At the r²SCAN+D3(BJ) level, Sb8Se9 in R-3m (-1% biaxial strain in the (0001) plane) shows a length of lattice vector a of 4.017 Å, a unit-cell edge length c of 100.0 Å, a density ρ of 6.005 g/cc, an average nearest-neighbor distance of 2.827 Å, a shortest Se nearest-neighbour distance of 2.783 Å and a first-shell Se bond distance (max.) of 2.985 Å.

According to DFT (r2SCAN), TaRhCoZn in I-4m2 has a length of lattice vector a of 4.024 Å, a unit-cell edge length c of 6.735 Å, a density ρ of 12.43 g/cc and an average nearest-neighbor distance of 2.623 Å.